First-principles data

Nb on W's site beside an adatom of H in free-standing monolayer 2H-WS2
functional: r²SCAN+rVV10
remark: the same atoms are lower as another defect; not checked against measurements
E_bind (neutral pair from neutral constituents, positive = bound): 1.62 eV